Computed values

PBEsol+D3(BJ) gives ordered Cd₀.₅Hg₀.₅Br₂ [P-4m2] an E_f of -0.86 eV per atom.